Simulation summary

When a (100)-oriented Ir₂BaP₄ surface [I4/mmm, #139] is calculated with r2SCAN, the work function is 3.8 eV. We ran r2SCAN+rVV10 on a (0001)-oriented Bi₁₀Se₃ surface [R3̄m, #166] and found that its work function is 4.2 eV. We ran r2SCAN on a (105)-oriented Be₂GdGe₂ surface [I4/mmm, #139] and found that its work function is 3.8 eV. We ran r2SCAN+rVV10 on a (001)-oriented Os₂LaB₂ surface [I4/mmm, #139] and found that its work function is 1.7 eV. When a (103)-oriented Rh₂LuB₂ surface [I4/mmm, #139] is calculated with r2SCAN, the work function is 4.1 eV. We ran r2SCAN on a (100)-oriented A15 OsMo₃ surface and found that its work function is 4.5 eV. We ran r2SCAN on a (001)-oriented PdBaNa surface [Pnma, #62] and found that its work function is 2.6 eV. When the (111) surface of W2O5 [C2/c] is calculated with r2SCAN, the work function is 4.1 eV. When a (105)-oriented Pt₄Co₅ surface [I4/mmm, #139] is calculated with r2SCAN, the work function is 4.9 eV. When a (121)-oriented Ni₂CoB surface [Pnma, #62] is calculated with r2SCAN, the work function is 4.9 eV. We ran r2SCAN on the (100) surface of FeCo2BeSi2 [Cmmm] and found that its work function is 4.9 eV. When a (211)-oriented Cr3Si-type SnMo₃ surface is calculated with r2SCAN, the work function is 4.3 eV. When a (010)-oriented NiNbB surface [Cmcm, #63] (non-spin-polarized) is calculated with r2SCAN, the work function is 5.0 eV. We ran r2SCAN on a (101̄2)-oriented Ta₄CN₃ surface [P6₃/mmc, #194] and found that its work function is 4.7 eV. When a (001)-oriented Ta₂HfN₄ surface [Cmcm, #63] is calculated with r2SCAN, the work function is 3.7 eV. We ran r2SCAN on a (105)-oriented Cr₂V surface [I4/mmm, #139] and found that its work function is 4.0 eV. When a (101̄0)-oriented TaYN₂ surface [P6₃/mmc, #194] is calculated with r2SCAN, the work function is 3.0 eV. When a (0001)-oriented Zr₄C₃Bi₂ surface [P3̄m1, #164] is calculated with r2SCAN+rVV10, the work function is 4.3 eV. We ran r2SCAN on a (130)-oriented AcY₂S₄ surface [Cmcm, #63] and found that its work function is 2.3 eV. When a (102)-oriented Ru₃Zr₂Tb surface [P4/mmm, #123] is calculated with r2SCAN, the work function is 3.7 eV. When a (0001)-oriented surface of zirconium monotelluride (ZrTe) [R3̄m, #166] is calculated with r2SCAN, the work function is 5.1 eV. We ran r2SCAN on a (210)-oriented AlOsTcNb surface [F4̄3m, #216] and found that its work function is 4.2 eV. We ran PBEsol on a (100)-oriented TaCu₅La₂Ba₄O₁₄ surface [P4/mbm, #127] and found that its work function is 4.9 eV. When a (0001)-oriented Zr₂RbN₃ surface [P3̄m1, #164] is calculated with r2SCAN, the work function is 1.6 eV.